Computed values

Q: What does PET-OMat-S (machine-learned potential) give for Cs$_2$Ge$_2$Br$_3$I$_3$ (space group Cm) (-3.6% (001) biaxial strain, out-of-plane dimension fixed)?
A: The energy relative to the unstrained cell is 9.362 meV/atom and the mean in-plane stress, positive in tension is -1.078 GPa.

Task: estimate the PET-OMat-S (machine-learned potential) result for NiS (space group Fm-3m) (+4.5% uniaxial strain along [111]).
Answer: energy relative to the unstrained cell 5.026 meV/atom and uniaxial stress, positive in tension 2.970 GPa

Q: What does GFN1-xTB (tight binding) give for SiSn (space group Fmmm) (-3.6% (010) biaxial strain, out-of-plane dimension fixed) (remark: doubtful: it relaxed to a cell whose proportions differ from the given one's by over 8%)?
A: The energy relative to the unstrained cell is 37.15 meV/atom and the mean in-plane stress, positive in tension is -6.521 GPa.

Q: What does GFN1-xTB (tight binding) give for InAlP2 (space group R3m) (-2.4% uniaxial strain along [11-20])?
A: The energy relative to the unstrained cell is 3.456 meV/atom and the uniaxial stress, positive in tension is -1.993 GPa.

Q: What does PBE+D3(BJ) give for MgZnTe$_2$ (space group P3m1) (+1.6% (0001) biaxial strain, out-of-plane dimension fixed)?
A: The energy relative to the unstrained cell is 3.831 meV/atom and the mean in-plane stress, positive in tension is 1.427 GPa.

Task: estimate the DFT (r2SCAN) result for In$_4$P$_2$AsSb (space group Pm) (under uniaxial strain of +1.5% in the [001] direction, other dimensions fixed).
Answer: energy relative to the unstrained cell 2.077 meV/atom and uniaxial stress, positive in tension 1.529 GPa

Q: What does CHGNet 0.3.0 (machine-learned potential) give for CrO (space group P42/mmc) (+0.8% biaxial strain in the (001) plane)?
A: The energy relative to the unstrained cell is 0.556 meV/atom and the mean in-plane stress, positive in tension is 0.885 GPa.

Task: estimate the SevenNet-l3i5 (machine-learned potential) result for Sn$_3$Ge$_3$N$_8$ (space group P-6) (-3% (0001) biaxial strain, out-of-plane dimension fixed).
Answer: energy relative to the unstrained cell 20.59 meV/atom and mean in-plane stress, positive in tension -7.337 GPa

Q: What does PET-OMat-S+D3(BJ) (machine-learned potential) give for Sn$_4$S$_5$Se$_3$ (space group P3m1) (+1% equibiaxial strain in (0001))?
A: The energy relative to the unstrained cell is 1.904 meV/atom and the mean in-plane stress, positive in tension is 1.298 GPa.

Q: What does MACE-MPA-0 (machine-learned potential) give for Ba2ZrTiO6 (space group Pmm2) (-2.25% biaxial strain in the (001) plane, other dimensions held)?
A: The energy relative to the unstrained cell is 17.83 meV/atom and the mean in-plane stress, positive in tension is -9.300 GPa.

Q: What does Stillinger-Weber (force field) give for Cd$_5$HgS$_3$Se$_3$ (space group Cm) (+2% equibiaxial strain in (001))?
A: The energy relative to the unstrained cell is 6.977 meV/atom and the mean in-plane stress, positive in tension is 2.070 GPa.

Task: estimate the PBE+D3(BJ) result for WMoSe$_4$ (space group P-6m2) (+3% equibiaxial strain in (0001)).
Answer: energy relative to the unstrained cell 23.36 meV/atom and mean in-plane stress, positive in tension 6.103 GPa

Q: What does DFT (PBE) give for BaCeO$_2$F$_2$ (space group R3m) (+1% (10-10) biaxial strain, out-of-plane dimension fixed)?
A: The energy relative to the unstrained cell is 1.408 meV/atom and the mean in-plane stress, positive in tension is 1.763 GPa.

Q: What does EAM (force field) give for CoNi$_6$Cu (space group P4/mmm) (uniaxial strain ε = -0.8% along [001])?
A: The energy relative to the unstrained cell is 0.280 meV/atom and the uniaxial stress, positive in tension is -1.003 GPa.

Q: What does DFT (PBEsol) give for LaNiAl$_2$ (space group Cmmm) (-0.75% equibiaxial strain in (001))?
A: The energy relative to the unstrained cell is 1.288 meV/atom and the mean in-plane stress, positive in tension is -1.414 GPa.

Task: estimate the PET-OMat-S (machine-learned potential) result for In$_5$Ga$_2$P$_4$As$_3$ (space group R3m) (+3% (11-20) biaxial strain, out-of-plane dimension fixed).
Answer: energy relative to the unstrained cell 18.74 meV/atom and mean in-plane stress, positive in tension 3.556 GPa

Q: What does PET-MAD-S 1.6 (machine-learned potential) give for LaAu$_3$SiAl (space group P2/m) (uniaxial strain ε = -3% along [100])?
A: The energy relative to the unstrained cell is 6.121 meV/atom and the uniaxial stress, positive in tension is -3.441 GPa.

Q: What does PET-OMAD-S (machine-learned potential) give for InAlN$_2$ (space group R3m) (uniaxial strain ε = +1.6% along [0001])?
A: The energy relative to the unstrained cell is 2.987 meV/atom and the uniaxial stress, positive in tension is 4.674 GPa.

Q: What does PET-OMat-S (machine-learned potential) give for Pb$_2$Se$_2$VO$_8$Cl (space group P2$_1$) (sheared by +2.25% between the [010] and [100] axes)?
A: The energy relative to the unstrained cell is 0.667 meV/atom and the shear stress is 0.555 GPa.

Task: estimate the PET-OMAD-S (machine-learned potential) result for Ag$_2$CuIn$_3$Sn$_2$ (space group Pm) (sheared by +2.25% between the [010] and [100] axes).
Answer: energy relative to the unstrained cell 0.471 meV/atom and shear stress 0.326 GPa

Task: estimate the MEAM (force field) result for MnFe (space group Pm-3m) (-3% uniaxial strain along [111]).
Answer: energy relative to the unstrained cell 9.643 meV/atom and uniaxial stress, positive in tension -8.853 GPa

Q: What does PBE+D3 give for SnSiO$_4$ (space group Cmmm) (uniaxial strain ε = -0.5% along [100])?
A: The energy relative to the unstrained cell is 0.309 meV/atom and the uniaxial stress, positive in tension is -1.922 GPa.

Q: What does PET-OMAD-S (machine-learned potential) give for Ni6Al7In2 (space group R3) (-2.4% uniaxial strain along [1-100])?
A: The energy relative to the unstrained cell is 4.653 meV/atom and the uniaxial stress, positive in tension is -4.309 GPa.

Task: estimate the DFT (r2SCAN) result for HfTiO4 (space group P21) (+1% uniaxial strain along [001]).
Answer: energy relative to the unstrained cell 0.639 meV/atom and uniaxial stress, positive in tension 2.362 GPa

Task: estimate the SevenNet-0 (machine-learned potential) result for Si$_4$C$_3$Ge (space group Amm2) (uniaxial strain ε = +0.8% along [010]).
Answer: energy relative to the unstrained cell 0.450 meV/atom and uniaxial stress, positive in tension 1.387 GPa

Q: What does DFT (PBE) give for PbZrO$_3$ (space group Amm2) (-1.5% equibiaxial strain in (100))?
A: The energy relative to the unstrained cell is 5.322 meV/atom and the mean in-plane stress, positive in tension is -3.907 GPa.

Q: What does DFT (LDA) give for HfZrNi2Si4 (space group Pm) (+3% biaxial strain in the (001) plane, other dimensions held) (remark: doubtful)?
A: The energy relative to the unstrained cell is 28.37 meV/atom.

Q: What does SevenNet-0 (machine-learned potential) give for an ultrathin sheet of VSSe (both in-plane lattice constants changed by -0.5%)?
A: The energy relative to the unstrained cell is 0.252 meV/atom and the mean in-plane stress, positive in tension is -0.270 N/m.

Task: estimate the PET-OMat-S (machine-learned potential) result for WSnS$_4$ (space group Imma) (under uniaxial strain of +1% in the [010] direction, other dimensions fixed).
Answer: energy relative to the unstrained cell 0.388 meV/atom and uniaxial stress, positive in tension 0.490 GPa

Q: What does PET-OMat-S (machine-learned potential) give for an ultrathin sheet of GeSe (both in-plane lattice constants changed by -3%)?
A: The energy relative to the unstrained cell is 13.59 meV/atom and the mean in-plane stress, positive in tension is -1.864 N/m.

Task: estimate the PET-MAD-S 1.6 (machine-learned potential) result for Hf2Ni2Al (space group P4/mbm) (+1.6% biaxial strain in the (001) plane, other dimensions held).
Answer: energy relative to the unstrained cell 7.602 meV/atom and mean in-plane stress, positive in tension 4.654 GPa

Q: What does LAK give for tetragonal LaOCl (space group P4/nmm) (+3% biaxial strain in the (100) plane)?
A: The energy relative to the unstrained cell is 12.82 meV/atom and the mean in-plane stress, positive in tension is 3.362 GPa.